Calculated properties

When Rb2Ag2ThO4 (C2/m) is calculated with GGA-PBEsol, the volume is 19 Å³/atom.

When InAl5P4Sb2 (P3m1) is calculated with PET-MAD-S 1.6 (machine-learned potential), the min. optical phonon freq. at Γ (imag. as negative) is 31.49 cm-1.

When tetragonal scandium manganese gold carbide Sc2MnAuC (P4/mmm) (at 2 GPa) is calculated with r²SCAN (remark: not the ground state), the calculated bandgap is 0.0 eV.

When cubic Mo-W compound Mo3W (Pm-3n) is calculated with LDA, the volume is 15 Å³/atom.